formula & space group & case & theory & remark & substitution energy [eV] \\
\hline
Ra2PbTeO6 & Fm-3m & Bi substituting for Pb, 1 in 4 & PET-MAD-S 1.6+D3(BJ) (machine-learned potential) & - & 1.15 \\
wolframite-type gallium tantalate & - & bromine incorporated on the oxygen sublattice (BrO) (next to 2 Ga and 1 Ta), on 1 of 16 sublattice sites & MACE-MPA-0 (machine-learned potential) & - & 4.66 \\
GaAl6NP6 & Cm & Hg substituting for Al (site 2 of 6), 1 in 18 & DFT (LDA) & doubtful: it includes the strain energy of another functional's geometry & 2.14 \\
Ba$_{2}$AgAuSb$_{2}$ & P$\bar{6}$m2 & silicon incorporated on the antimony sublattice (SiSb) (next to 3 Ag), on 1 of 8 sublattice sites & DFT-PBEsol & - & 1.44 \\
MgCd4SeTe4 & Cm & S substituting for Te (site 3 of 4), 1 in 12 & MACE-MPA-0 (machine-learned potential) & - & -0.64 \\
Pt$_{7}$Cu & Fm$\bar{3}$m & aluminum incorporated on the copper sublattice (AlCu), on 1 of 4 sublattice sites & DFT (r2SCAN) & doubtful & -2.42 \\
Bi$_{3}$Se$_{4}$ & R$\bar{3}$m & bromine incorporated on the selenium sublattice (BrSe) (6-fold site), on 1 of 16 sublattice sites & rVV10 & - & 0.00 \\
chalcopyrite zinc tin arsenide & - & gallium incorporated on the tin sublattice (GaSn), on 1 of 8 sublattice sites & DFT (r2SCAN) & - & -0.07 \\
Ta9Co2S6 & P-62m & Ni substituting for Co, 1 in 4 & DFT-PBEsol & - & -0.01 \\
K$_{2}$Ca$_{2}$PAs & P4mm & germanium incorporated on the arsenic sublattice (GeAs), on 1 of 4 sublattice sites & PET-OMat-S+D3(BJ) (machine-learned potential) & - & 2.20 \\
Zr5Te4 & I4/m & Mg substituting for Zr (7-fold site), 1 in 15 & r2SCAN+SOC & doubtful: it includes the strain energy of another functional's geometry & 1.06 \\
Mo3Ir & Pm-3n & La substituting for Mo, 1 in 24 & MACE-MPA-0 (machine-learned potential) & - & 2.31 \\
Y$_{2}$BiO$_{2}$ & I4/mmm & indium incorporated on the bismuth sublattice (InBi), on 1 of 5 sublattice sites & hybrid DFT (HSE06) & - & 1.15 \\
InAlAsSb & Pm & selenium incorporated on the antimony sublattice (SeSb) (next to 1 Al and 3 In), on 1 of 6 sublattice sites & r2SCAN+D3(BJ)-ATM & doubtful & -0.36 \\
Ag$_{3}$SiTe$_{4}$ & I$\bar{4}$2m & iodine incorporated on the tellurium sublattice (ITe), on 1 of 16 sublattice sites & OFR2 & doubtful: it includes the strain energy of another functional's geometry & -0.40 \\
WMoSTe$_{3}$ & P3m1 & phosphorus incorporated on the sulfur sublattice (PS) (next to 3 Mo), on 1 of 6 sublattice sites & hybrid DFT (HSE06) & doubtful: it includes the strain energy of another functional's geometry & 1.30 \\